Co on a lattice site in diamond-cubic germanium (at the measured lattice, charge 0, spin 1/2, about C3v symmetry, nucleus: Ge with 4 Ge at 2.45 Å, 6.18 Å from the atom with the most spin, mean of 3 alike) was studied in r2SCAN on HSE06 geometries (remark: may be spin-contaminated; the isotropic part lacks core polarization), where its isotropic ⁷³Ge hyperfine constant equals -8.64 MHz and its ⁷³Ge dipolar hyperfine constant T (A∥ = a_iso + 2T) equals 0.30 MHz.
Ge-site Tc in tetragonal germanium(IV) oxide (charge 0, spin 3/2, about D2h symmetry, nucleus: Ge with 6 O at 1.86 to 1.91 Å, 3.46 Å from the atom with the most spin, mean of 4 alike) was studied in PBEsol on HSE06 geometries (remark: the isotropic part lacks core polarization), where its isotropic ⁷³Ge hyperfine constant equals -2.70 MHz and its ⁷³Ge dipolar hyperfine constant T (A∥ = a_iso + 2T) equals -0.14 MHz.